ωB97M(2)//PBE0-D3(BJ) run on gas-phase reaction Hf(MeCp)(NEt2)3 → Hf(MeCp)(NEt2)2 + NEt2 (remark: not checked against measurements) finished: bond strength as the dissociation enthalpy at T = 298 K = 379.6 kJ mol⁻¹